tetragonal Ti-Ta-Pb compound Ti₂TaPb (P4/mmm, No. 123); r²SCAN; ħω_p (intraband, unscreened): 3.89 eV; minimum principal-axis bare plasma energy ħω_p,min: 3.80 eV; lowest bulk plasmon energy: 17.14 eV; solar absorptance α_s (opaque): 45 %; T_vis of a 10 nm film: 21 %; hyperbolic bandwidth: 0.00 eV
rhombohedral Sr-Pt compound SrPt₃ (R3̄m, No. 166); r²SCAN; ħω_p (intraband, unscreened): 3.33 eV; minimum principal-axis bare plasma energy ħω_p,min: 2.32 eV; plasmonic quality factor −ε_1/ε_2 at 633 nm: 0.37; solar absorptance α_s (opaque): 37 %; T_vis of a 10 nm film: 22 %; hyperbolic bandwidth: 0.00 eV
monoclinic Ca-Mg-In compound Ca₃Mg₂In₄ (C2/m, No. 12); r²SCAN; ħω_p (intraband, unscreened): 3.04 eV; minimum principal-axis bare plasma energy ħω_p,min: 2.77 eV; lowest bulk plasmon energy: 11.23 eV; plasmonic quality factor −ε_1/ε_2 at 633 nm: 0.39; solar absorptance α_s (opaque): 38 %; T_vis of a 10 nm film: 23 %
Ba2In4Ga3Ge (P-4m2); r²SCAN; ħω_p (intraband, unscreened): 4.42 eV; minimum principal-axis bare plasma energy ħω_p,min: 2.06 eV; lowest bulk plasmon energy: 11.18 eV; plasmonic quality factor −ε_1/ε_2 at 633 nm: 0.06; solar absorptance α_s (opaque): 38 %; T_vis of a 10 nm film: 19 %
tetragonal strontium calcium platinum antimonide Sr₂CaPt₄Sb₃ (P4̄m2, No. 115); r²SCAN; ħω_p (intraband, unscreened): 3.63 eV; minimum principal-axis bare plasma energy ħω_p,min: 3.48 eV; lowest bulk plasmon energy: 13.23 eV; plasmonic quality factor −ε_1/ε_2 at 633 nm: 0.10; solar absorptance α_s (opaque): 50 %; T_vis of a 10 nm film: 40 %
tetragonal Mg-Cu-In compound MgCu₅In₂ (P4/mmm, No. 123); r²SCAN; ħω_p (intraband, unscreened): 8.03 eV; minimum principal-axis bare plasma energy ħω_p,min: 7.73 eV; lowest bulk plasmon energy: 12.60 eV; solar absorptance α_s (opaque): 27 %; T_vis of a 10 nm film: 26 %; hyperbolic bandwidth: 0.00 eV
monoclinic Sc₃PTe₂ (C2/c, No. 15); r²SCAN; ħω_p (intraband, unscreened): 3.19 eV; minimum principal-axis bare plasma energy ħω_p,min: 2.29 eV; lowest bulk plasmon energy: 16.92 eV; solar absorptance α_s (opaque): 61 %; T_vis of a 10 nm film: 56 %; hyperbolic bandwidth: 0.00 eV
cubic Sr-Pt-In compound SrPt₄In (F4̄3m, No. 216); r²SCAN; ħω_p (intraband, unscreened): 3.81 eV; lowest bulk plasmon energy: 10.15 eV; solar absorptance α_s (opaque): 41 %; T_vis of a 10 nm film: 17 %; mean interband ε″ (800–2500 nm): 41
orthorhombic samarium iridium silicide Sm₃Ir₂Si₂ (Cmcm, No. 63); r²SCAN; ħω_p (intraband, unscreened): 2.69 eV; minimum principal-axis bare plasma energy ħω_p,min: 1.85 eV; lowest bulk plasmon energy: 15.72 eV; solar absorptance α_s (opaque): 48 %; T_vis of a 10 nm film: 27 %; hyperbolic bandwidth: 0.00 eV
hexagonal La-Zr-Pd-Al compound LaZrPd₄Al₂ (P6̄m2, No. 187); r²SCAN; ħω_p (intraband, unscreened): 4.17 eV; minimum principal-axis bare plasma energy ħω_p,min: 2.50 eV; lowest bulk plasmon energy: 12.77 eV; solar absorptance α_s (opaque): 43 %; T_vis of a 10 nm film: 36 %; hyperbolic bandwidth: 0.00 eV
orthorhombic Sn₃SbAs₄ (Cmmm, No. 65); r²SCAN; ħω_p (intraband, unscreened): 7.87 eV; lowest bulk plasmon energy: 16.30 eV; plasmonic quality factor −ε_1/ε_2 at 633 nm: 0.80; solar absorptance α_s (opaque): 21 %; T_vis of a 10 nm film: 9 %; hyperbolic bandwidth: 0.00 eV
cubic Y-Pd-Ag-In compound YPdAgIn (F4̄3m, No. 216); r²SCAN; ħω_p (intraband, unscreened): 5.23 eV; lowest bulk plasmon energy: 11.65 eV; plasmonic quality factor −ε_1/ε_2 at 633 nm: 1.0; solar absorptance α_s (opaque): 37 %; T_vis of a 10 nm film: 54 %; mean interband ε″ (800–2500 nm): 31
tetragonal La-Tl-Sn compound LaTl₂Sn (P4/mmm, No. 123); r²SCAN; ħω_p (intraband, unscreened): 6.15 eV; minimum principal-axis bare plasma energy ħω_p,min: 5.99 eV; lowest bulk plasmon energy: 11.35 eV; plasmonic quality factor −ε_1/ε_2 at 633 nm: 0.87; solar absorptance α_s (opaque): 28 %; T_vis of a 10 nm film: 25 %
Ni4Zn5Ga (C2/m); r²SCAN; ħω_p (intraband, unscreened): 5.21 eV; minimum principal-axis bare plasma energy ħω_p,min: 4.66 eV; lowest bulk plasmon energy: 13.88 eV; plasmonic quality factor −ε_1/ε_2 at 633 nm: 0.68; solar absorptance α_s (opaque): 35 %; T_vis of a 10 nm film: 35 %
tetragonal zirconium copper silicide ZrCuSi (P4/nmm, No. 129); r²SCAN; ħω_p (intraband, unscreened): 4.71 eV; minimum principal-axis bare plasma energy ħω_p,min: 4.51 eV; lowest bulk plasmon energy: 17.86 eV; solar absorptance α_s (opaque): 49 %; T_vis of a 10 nm film: 25 %; hyperbolic bandwidth: 0.00 eV
triclinic Ag-Ga-Sn compound AgGa₆Sn (P1̄, No. 2); r²SCAN; ħω_p (intraband, unscreened): 8.50 eV; minimum principal-axis bare plasma energy ħω_p,min: 7.49 eV; lowest bulk plasmon energy: 12.95 eV; plasmonic quality factor −ε_1/ε_2 at 633 nm: 0.92; solar absorptance α_s (opaque): 16 %; T_vis of a 10 nm film: 10 %
orthorhombic barium palladium arsenide Ba₂Pd₅As₄ (Fmmm, No. 69); r²SCAN; ħω_p (intraband, unscreened): 3.20 eV; minimum principal-axis bare plasma energy ħω_p,min: 3.10 eV; lowest bulk plasmon energy: 11.23 eV; plasmonic quality factor −ε_1/ε_2 at 633 nm: 0.01; solar absorptance α_s (opaque): 50 %; T_vis of a 10 nm film: 40 %
FeCo2AlC (P4/mmm); r²SCAN; ħω_p (intraband, unscreened): 2.63 eV; lowest bulk plasmon energy: 17.06 eV; solar absorptance α_s (opaque): 49 %; T_vis of a 10 nm film: 30 %; mean interband ε″ (800–2500 nm): 30
rhombohedral La-Mg-Cu-Sn compound LaMg₂Cu₂Sn₂ (R3̄m, No. 166); r²SCAN; ħω_p (intraband, unscreened): 3.63 eV; minimum principal-axis bare plasma energy ħω_p,min: 3.16 eV; lowest bulk plasmon energy: 13.02 eV; solar absorptance α_s (opaque): 50 %; T_vis of a 10 nm film: 26 %; hyperbolic bandwidth: 0.00 eV
monoclinic Ba-Cu-In compound Ba₂Cu₂In (C2/c, No. 15); r²SCAN; ħω_p (intraband, unscreened): 2.57 eV; minimum principal-axis bare plasma energy ħω_p,min: 2.31 eV; lowest bulk plasmon energy: 9.11 eV; plasmonic quality factor −ε_1/ε_2 at 633 nm: 0.72; solar absorptance α_s (opaque): 39 %; T_vis of a 10 nm film: 39 %
orthorhombic Y-In compound Y₅In₆ (Immm, No. 71); r²SCAN; ħω_p (intraband, unscreened): 2.95 eV; minimum principal-axis bare plasma energy ħω_p,min: 2.56 eV; lowest bulk plasmon energy: 12.21 eV; solar absorptance α_s (opaque): 44 %; T_vis of a 10 nm film: 20 %; hyperbolic bandwidth: 0.00 eV
orthorhombic sodium barium arsenide NaBaAs₂ (Pnma, No. 62); r2SCAN+rVV10; ħω_p (intraband, unscreened): 3.81 eV; minimum principal-axis bare plasma energy ħω_p,min: 0.72 eV; lowest bulk plasmon energy: 1.94 eV; width of the transparency window above the plasmon: 0.00 eV; solar absorptance α_s (opaque): 63 %; T_vis of a 10 nm film: 61 %
Zr3Pt3ZnAl2 (Amm2); r²SCAN; ħω_p (intraband, unscreened): 3.46 eV; minimum principal-axis bare plasma energy ħω_p,min: 1.38 eV; lowest bulk plasmon energy: 16.67 eV; solar absorptance α_s (opaque): 44 %; T_vis of a 10 nm film: 18 %; hyperbolic bandwidth: 0.19 eV
tetragonal Nb-Ir-Ga compound Nb₃Ir₄Ga (P4/mmm, No. 123); r²SCAN; ħω_p (intraband, unscreened): 6.55 eV; minimum principal-axis bare plasma energy ħω_p,min: 5.36 eV; solar absorptance α_s (opaque): 39 %; T_vis of a 10 nm film: 14 %; hyperbolic bandwidth: 0.00 eV; mean interband ε″ (800–2500 nm): 21